{"formula": "fluorite-type tin(IV) oxide", "observed": "SnO2 (rutile, P42/mnm): highest zone-centre phonon = 782 cm⁻¹ (single crystal, B2g)", "xc": "rigid-ion Morse (force field)", "remark": "without LO-TO splitting", "highest Γ-point phonon frequency [cm-1]": 660}
{"formula": "InTiAs2", "sg": "P3m1", "xc": "PET-OMat-S (machine-learned potential)", "B0 [GPa]": 53}
{"formula": "CoFe", "sg": "Cmmm", "case": "under an applied pressure of 6 GPa", "observed": "Fe0.5Co0.5 (alloy) at ambient pressure: ordered moment = 2.9 μB (for Fe, neutron diffraction)", "xc": "r2SCAN", "electronic density of states near the Fermi level (within about 0.2 eV) [states/eV per atom]": 0.514, "⟨vF⟩ [10⁵ m/s]": 5.640, "spin polarisation near the Fermi level [%]": -48.24, "highest spin magnetic moment among all atomic sites [Bohr magnetons]": 2.742}
{"formula": "Ga2NP", "sg": "R-3m", "xc": "r2SCAN", "electronic density of states near the Fermi level (within about 0.2 eV) [states/eV per atom]": 0.247, "⟨vF⟩ [10⁵ m/s]": 9.212}
{"formula": "In4P3As", "sg": "Amm2", "xc": "GFN1-xTB (tight binding)", "average volume per atom [Å^3/atom]": 27}
{"formula": "CoNiSi4", "sg": "P4/mmm", "case": "under an applied pressure of 6 GPa", "xc": "r2SCAN", "theoretical band gap [eV]": 0.0}
{"formula": "B4NPAs2", "sg": "R3m", "xc": "GFN1-xTB (tight binding)", "average volume per atom [Å^3/atom]": 11}
{"formula": "MgIr2Al", "sg": "Fm-3m", "xc": "PBE", "electronic density of states near the Fermi level (within about 0.2 eV) [states/eV per atom]": 0.278, "⟨vF⟩ [10⁵ m/s]": 9.484}